Simulation summary

* bare monoclinic HfO2(-111), O atom (bonded to C and Al, and to Hf of the surface) of intact adsorbed AlMe2(OiPr), coverage 0.76 per nm²: HSE06 ΔSCF on r2SCAN+rVV10 geometries (remark: not checked against measurements) O 1s XPS chemical shift vs. the O atom bonded to C and Al in gas-phase dimethylaluminium isopropoxide (DMAI) 0.18 eV
* zinc-blende BN, boron vacancy (V(B)), net spin moment: 3 μB for charge 0, 2 μB for charge -1: r²SCAN (remark: such values missed their lab check) emission linewidth at 0 K for electron capture by the 0 charge state 0.45 eV, PL FWHM (0 K, hole capture, initial charge -1) 0.53 eV
* atomic F on the Ni-terminated δ-Ni2Si(100) surface, axes b < a < c, the most weakly bound atom of an adsorbed layer of 5.7 F atoms/nm² (3 per cell), with the others left on the surface, most stable site: rev-vdW-DF2 F height above the topmost atoms of the clean surface 1.14 Å, F–Si nearest-neighbour distance 1.66 Å, distance from F to its nearest F neighbor in the adlayer 3.66 Å, Bader charge on F -0.82 e
* CH3CH2OH* → CH2CH2OH* + H* on Ru(0001) precovered with 1.3 dmbd nm⁻², 1.59 nm² cell, dmbd: 2,3-dimethylbutadiene: optB88-vdW//rev-vdW-DF2 (remark: the same calculation in rev-vdW-DF2 missed its lab check on clean surfaces' barriers) reaction barrier measured from the adsorbed reactant 0.76 eV, Ea of the reverse step, with the products adsorbed apart as the reference 0.72 eV
* unterminated 4H-SiC(11-20) surface, surface Si atom (bonded to 3 C, and to C and Zn of the adsorbate; 0.1 Å below the adsorbate-free surface's top heavy atom) beside reacted ZnEt2 (split into C2H5Zn (on C and Si) and C2H5 (on Si)), surface coverage 0.93 nm⁻²: r2SCAN ΔSCF on r2SCAN+rVV10 geometries (remark: its lab check passed, but had no case like this; other products may be lower) Si 2p3/2 core ionization energy (relative to the vacuum level of the surface with no adsorbate, calibrated using one experimental peak) 105.55 eV, ΔEB(Si 2p3/2) relative to the substrate line 0.02 eV, initial-state contribution to the Si 2p3/2 core-level shift relative to the substrate peak -0.05 eV, final-state (screening) contribution to the Si 2p3/2 binding energy shift from the substrate line 0.07 eV
* Al3Ir intermetallic in P6_3/mmc, freestanding nanowire (growth direction [2-1-10], diameter 0.6 nm), wire stoichiometry Al6Ir2, 8 atoms in the 1D unit cell: r²SCAN density of states at the Fermi level 0.304 states/(eV atom)
* RuSi (ruthenium silicide) in Pm-3m, copper diffusing by the vacancy mechanism, substitutional on the Si site, paired with a Si vacancy, chemical potentials limited by the elemental phases or spontaneous vacancy formation, competing compounds neglected: optB86b-vdW on r2SCAN geometries (remark: the same calculation in r2SCAN missed its lab check; may not be converged with the cell's size; diffusion in real samples may be far faster) Ea for diffusion, equilibrium cv, Ru-rich 2.25 eV, Ea for diffusion, equilibrium cv, Si-rich 2.86 eV
* α-cristobalite SiO2(101) with a single-silanol surface concentration of 4.9 × 10¹⁴ cm⁻², reaction O-In(NMe2)2* + H2O → O-In(NMe2)(OH)* + HNMe2 (co-reactant's ligand exchange; following O-H* + In(NMe2)3 → O-In(NMe2)2* + HNMe2; the grafted In is bonded to one O and one OH of the surface), 1.63 nm² supercell: r2SCAN+rVV10 (remark: the starting surface has a lower form) TS bond length of the new In-O bond 2.46 Å, TS bond length of the new H-O bond 2.11 Å, TS bond length of the new H-N bond 1.46 Å, interatomic O-H distance at the TS for the shorter of two bonds that break 0.98 Å, interatomic O-H distance at the TS for the longer of two bonds that break 1.10 Å, TS bond length of the scissile In-N bond 2.12 Å
* reaction Rh(cod)(Cp)* + O* → Rh(cyclo[CCHCHCHCH])(cod)* + OH* on Rh(211) precovered with 7.9 O per nm², 1.78 nm² cell, cod: 1,5-cyclooctadiene: optB88-vdW//rev-vdW-DF2 (remark: the same calculation in rev-vdW-DF2 missed its lab check on clean surfaces' barriers; the surface itself rearranges; the layer rearranges into a higher form than its reference, and a lower one may exist; an adsorbate's ring lies on the surface, and has nearly left its metal) Ea relative to separately adsorbed reactants 0.91 eV
* an N dangling bond (backed by two Si and one Ga) with added F near the interface of Si3N4 on the polar faces of Al0.25Ga0.75N, 1.1 Å into the amorphous Si3N4 from interface 1, the metal face, (0001), of Al0.25Ga0.75N against Si3N4: HSE (remark: one site in one model; a lower structure may be missing; the passivant doesn't stay bonded at the defect; the defect moves or rebonds away from this site; this method missed its lab check) (-1/-2) charge transition level above the VBM of Al0.25Ga0.75N 2.40 eV
* the reaction Ni(CH3NC(CH3)NCH2)(Me-amd)* → Ni(Me-amd)* + CH3NC(CH3)NCH2* on Al-terminated Ni2Al3(10-11), Me-amd: N,N'-dimethylacetamidinate: optB88-vdW//rev-vdW-DF2 (remark: this method puts whole depositions too far uphill) ΔE_rxn (species adsorbed separately) -0.68 eV
* Mo(110)–monoclinic HfO2(010)–Mo(110) junction with O added at an areal density of 5.6 nm⁻², O vacancy (4.3 Å into the monoclinic HfO2(010) from the electrode's outer plane; nearest its centre are Hf at 2.1 Å, Hf at 2.2 Å and Hf at 2.2 Å) in a stack: PBEsol on r2SCAN geometries (remark: atoms' shifts narrowly missed their lab check; one small model of the interface; a lower structure may be missing) change in initial-state O 1s binding energy caused by the defect at one atom 2.5 Å from its centre 0.16 eV, mean initial-state O 1s core-level shift (CLS) in binding energy due to the defect for 2 atoms at 2.6 Å from its centre 0.11 eV, mean initial-state O 1s core-level shift (CLS) in binding energy due to the defect for 2 atoms at 2.9 Å from its centre 0.03 eV, change in initial-state O 1s binding energy caused by the defect at one atom 3.3 Å from its centre -0.02 eV, mean initial-state O 1s core-level shift (CLS) in binding energy due to the defect for 2 atoms at 3.5 Å from its centre -0.01 eV, change in initial-state O 1s binding energy caused by the defect at one atom 3.6 Å from its centre 0.01 eV
* polar o-Hf0.5Zr0.5O2 with 6.25% of the cations replaced by Er and 1.56% of the O sites left vacant as compensation, (001) layer, -2% biaxial strain, one quasi-random Hf15Zr15Er2O63 structure, lowest polarization-inversion path found with no constraint on the path, 32 formula units: r2SCAN+rVV10 (remark: not checked against measurements; the path passes a structure below both polar states) switching barrier Eb 29.2 meV per formula unit
* a-GaZnO (Ga:Zn = 5:1), O atom (bonded to 2 Ga and 1 Zn; 3.06 Å from the defect) at an O vacancy with one H 2.2 Å away (charge -1; as H on metal; the missing O was bonded to 2 Ga and 1 Zn; the metals nearest to the vacant site are Ga at 1.6 Å, Ga at 1.7 Å, Zn at 2.4 Å, Ga at 3.0 Å and Ga at 3.1 Å): HSE06 on r2SCAN geometries (remark: such values missed their lab check; a learned potential made the glass; metals trap two of the electrons) ¹⁷O NMR quadrupolar coupling parameter C_Q 6.45 MHz
* R3m InGaZnO4 with 25% of the Zn atoms replaced by B (3.1×10²¹ cm⁻³), host crystal with unmixed Ga and Zn layers at its undoped r2SCAN lattice constants, regularly spaced neutral dopants on sites with mirror symmetry only, without spin-orbit effects: LAK on r2SCAN geometries (remark: the same calculation in HSE06 missed its lab check; the host is distorted throughout the cell; another form is close in energy, and other methods may prefer it) computed shift in band-gap energy when the undoped host is given as many electrons, balanced by a uniform positive background charge 0.034 eV, absorption-edge blueshift for the pristine host with as many added electrons and a uniform compensating background 2.003 eV, optical effective mass for the same electron doping modelled by a uniform neutralising background instead of dopants 0.644 m0, unscreened ħω_p (undoped host, same electron count, jellium background) 2.56 eV
* a-InGaO (In:Ga = 1:1), O atom (bonded to 1 In and 2 Ga at 1.83 to 2.07 Å), sample 7, generated by quenching, no defect introduced: r2SCAN with semicore states (remark: such values missed their lab check; a learned potential made the glass) ¹⁷O NMR quadrupolar coupling parameter C_Q 5.57 MHz
* SiH3CH3* → CH3* + SiH3* on Si-terminated TaSi2(10-12) with 3.9 N(CH3)2 nm⁻² preadsorbed, surface cell area 1.53 nm²: optB88-vdW//rev-vdW-DF2 (remark: the same calculation in rev-vdW-DF2 missed its lab check on clean surfaces' barriers; an adsorbed state may be short-lived; the layer rearranges into a higher form than its reference, and a lower one may exist; only an estimate, as no saddle converged) reaction barrier measured from the adsorbed reactant 2.63 eV
* one adsorbed Au atom on the bare (110) surface of InP: HSE06+D3(BJ)//r2SCAN+rVV10 (remark: the same calculation in r2SCAN+rVV10 missed its lab check on metal adatoms) ΔE_ads from the free atom (negative = exothermic) -2.362 eV
* β-Si3N4(10-10) (NH2: 4.5 nm⁻², NH: 4.5 nm⁻²), etch step (*N)SiF3 + HF(g) + HF(g) → *NH + HF(g) + SiF4(g) (HF breaking the last Si-N back bond, with a second HF as the proton's relay; once the site has reacted with 2 HF; the site also has a dative bond to *NH2), 1.32 nm² surface cell: HSE06-D3(BJ)//r2SCAN+rVV10 (remark: not checked against measurements) E_rxn (non-interacting products minus non-interacting reactants) -0.26 eV
* H/Si(110) (initially one H atop each surface Si) with 2.4 × 10¹⁴ cm⁻² of the H replaced by F, recoil ejection of SiF from the surface, SiF with 3 Si-Si bonds to the surface given 10.07 eV of translational energy straight out along the normal, its Si starting 1.31 Å under the highest atom, single run in a 1.25 nm² cell at 0 K: r2SCAN molecular dynamics force pulling the SiF fragment back toward the surface at 8.34 fs 3.18 eV/Å, force pulling the SiF fragment back toward the surface at 17.09 fs 4.10 eV/Å, force pulling the SiF fragment back toward the surface at 27.59 fs 4.05 eV/Å, force pulling the SiF fragment back toward the surface at 39.59 fs 2.69 eV/Å, force pulling the SiF fragment back toward the surface at 53.09 fs 1.91 eV/Å, force pulling the SiF fragment back toward the surface at 71.09 fs 1.14 eV/Å
* amorphous 3:2:1 indium-gallium-zinc oxide, O atom (bonded to 3 In and 1 Ga at 1.88 to 2.53 Å), sample 4, generated by quenching, no defect introduced: r2SCAN with semicore states (remark: such values missed their lab check; a learned potential made the glass) ¹⁷O NMR quadrupolar coupling parameter C_Q 2.06 MHz
* CaF2 in Fm-3m, Pb on Ca's site: HSE (remark: a further charge may be stable) highest thermodynamically stable charge state 2 e, minimum stable charge state -4 e
* single adatom of Mg on a one-layer-thick MoTe2 sheet, no reaction with the surface: GGA-PBEsol (remark: the same calculation in r2SCAN+rVV10 missed its lab check) adatom adsorption energy vs. free atom, sign chosen so that positive means bound 0.39 eV
* bare rutile GeO2(110), ordered monolayer of the amine C6H7N (R-NH2 → RNH2*, R = phenyl), 4.2 molecules per nm², 3 per cell: optB88-vdW on rev-vdW-DF2 geometries (remark: this kind of calculation missed its lab check; sensitive to the slab's thickness; such changes were mostly too negative; not every molecule is bonded to the surface) work function shift ΔΦ on coating (vacuum-level step, excluding band bending) -2.44 eV
* amorphous-phase In2O3, In atom (with a share of the trapped electrons; neighbours O at 2.15, 2.17 and 2.31 Å; nearest metal In at 2.99 Å; 1.66 Å from the defect) at an O vacancy with one H 2.5 Å away (charge -1; as H on metal; the missing O was bonded to 3 In; the metals nearest to the vacant site are In at 1.7 Å, In at 2.0 Å, In at 2.5 Å, In at 3.3 Å and In at 4.0 Å): LAK ΔSCF on r2SCAN geometries (remark: not checked against measurements; a learned potential made the glass; it may ionize in a larger cell; metals trap two of the electrons, and in HSE06 such forms are almost never as stable as charge +1; without the cell's charged background, about 0.2 eV higher per unit of positive charge) In 3d chemical shift in binding energy, referenced to the average of all In sites in the defect-free film -0.33 eV
* Al(C2H5)F(ads) → Al(C2H5)(ads) + F(ads) on Al-terminated NiAl(100): r2SCAN+rVV10//rev-vdW-DF2 (remark: the same calculation in rev-vdW-DF2 missed its lab check) reaction barrier measured from the adsorbed reactant 0.49 eV
* (0001)-oriented α-Al2O3 with its surface hydroxylated to 15.3 bridging OH per nm², C atom (bonded to 3 C; 3.8 Å above the adsorbate-free surface's top heavy atom) of intact adsorbed Mg(EtCp)2, surface coverage 0.73 nm⁻²: PBEsol ΔSCF on r2SCAN+rVV10 geometries (remark: its lab check passed, but had no case like this; partly dissociated, with a bond stretched by over 18%) C 1s core ionization energy (relative to the vacuum level of the surface with no adsorbate, calibrated using one experimental peak) 286.89 eV
* gaseous Si(N(CH3)2)3(OCHO): ωB97X-D3(BJ) μ 2.03 D
* clean (110) surface of molybdenum, loss peak (mostly the umbrella of CH3 bonded to C; the higher in wavenumber of 2 such) in the infrared difference spectrum (after less before, reacting groups only, field normal to the surface, 20 cm-1 line width) of the step Et* → CH2=CH2* + H* (earlier: Et is adsorbed alone), cell area 1.1 nm²: r2SCAN+rVV10 (remark: such values missed their lab check in r2SCAN+rVV10; the product may have lower forms) harmonic wavenumber 1573 cm^-1
* OsAl intermetallic in Pm-3m, isolated 1.91 nm thick (110) slab, number of atomic layers: 9, T: 300 K, transport axis: [001]: RPBE on rescaled r2SCAN geometries (remark: not checked against measurements) width-normalized ballistic conductance at ΔEF = -0.2 eV 29.3 G₀/nm, width-normalized ballistic conductance at ΔEF = -0.1 eV 28.1 G₀/nm, width-normalized ballistic conductance at ΔEF = +0.1 eV 26.2 G₀/nm, width-normalized ballistic conductance at ΔEF = +0.2 eV 24.6 G₀/nm
* gas-phase conversion of SiHCl2F to SiCl2F2 via protonolysis by HF with release of H2: transition-state theory with Eckart tunneling on ωB97M-V//ωB97X-D3(BJ) (remark: this method missed its lab check on rates) log₁₀ of the rate coefficient in cm³ molecule⁻¹ s⁻¹ at 100 °C in the high-pressure limit -31.5, log₁₀ of the rate coefficient in cm³ molecule⁻¹ s⁻¹ at 200 °C in the high-pressure limit -27.7, log₁₀ of the rate coefficient in cm³ molecule⁻¹ s⁻¹ at 300 °C in the high-pressure limit -25.2, log₁₀ of the rate coefficient in cm³ molecule⁻¹ s⁻¹ at 400 °C in the high-pressure limit -23.4
* AlN(0001) with 3/4 ML of F (1 ML = one per top-layer Al atom), S atom (bonded to 2 H, and to Al of the surface; donating 2 H bonds to F) of intact adsorbed H2S, surface coverage 1.00 nm⁻²: PBEsol ΔSCF on r2SCAN+rVV10 geometries (remark: its lab check passed, but had no case like this; the slab has an unscreened polarization field; the slab's own field lowers the top's lines by roughly 0.55 eV against the substrate's; a bond of the surface opens) S 2p3/2 core ionization energy (relative to the vacuum level of the surface with no adsorbate, calibrated using one experimental peak) 170.06 eV